Calculations on the reaction Ti(NH2)Br2* + H* → Ti(NH2)Br* + HBr* on N/Ti-terminated TiN(100) with harmonic transition-state theory on r2SCAN+rVV10//rev-vdW-DF2 (remark: the same calculation in rev-vdW-DF2 missed its lab check on barriers; the saddle is only one stage's, and another may be higher; freeing the products takes more than this barrier; DFT didn't follow the whole path; a reactant or product has no intact minimum) yield a log10 k$_{fwd}$ (s⁻¹ per site, unit coverages) at 200 °C of -11.0, a log10 k$_{fwd}$ (s⁻¹ per site, unit coverages) at 300 °C of -6.8 and a log10 k$_{fwd}$ (s⁻¹ per site, unit coverages) at 400 °C of -3.9.